With PBEsol (partly with r2SCAN force constants) + T-matrix and Boltzmann transport, we obtain for Fe on Si's site in β-Si3N4 [P63/m] (charge -2, 4 unpaired electrons, no free-carrier scattering, 1e20 defects/cm³, averaged over directions) (remark: the same calculation in r2SCAN missed its lab check on dopants that give free carriers; the defect's scattering is probably a little low; leaves out scattering by the defect's spin or reorientation; may not be converged in the phonon mesh; this method makes the pure crystal's conductivity far too high; sensitive to a small gap between the defect's levels) an increase in thermal resistivity at room temperature of 11 m K/kW.